DFT results

compound & symmetry & method & net magnetization [μ_B/atom] \\
\hline
LiHf2Co2CuSn2 & R3m & r²SCAN & 0.00 \\
Ca4SnTe5 & I4/m & r2SCAN+rVV10 & 0.00 \\
F6OW & Cm & r2SCAN+U+rVV10 & 0.00 \\
Mo6S6Se2Th & P-1 & r²SCAN & 0.00 \\
Bi2Pb2Se2Te3 & P-3m1 & HSE06+D3 & 0.00 \\
Cd2GeSiP4 & I-4 & HSE06 & 0.00 \\
ReSiTc2 & P4/mmm & r²SCAN & 0.00 \\
BeNO2P & Cm & r²SCAN & 0.00 \\